Simulation summary

At the r²SCAN+rVV10 level, the reaction O-Hf(NEtMe)3* + glycol → O-Hf(NEtMe)2(OCH2CH2OH)* + HNEtMe (co-reactant's ligand exchange; following O-H* + Hf(NEtMe)4 → O-Hf(NEtMe)3* + HNEtMe; the grafted Hf is bonded to one O and one OH of the surface) on α-cristobalite SiO2(101) with 4.9 single silanols per nm² (1.63 nm² cell) shows a Hf–O distance for the bond formed in the reaction, in the product of 1.96 Å.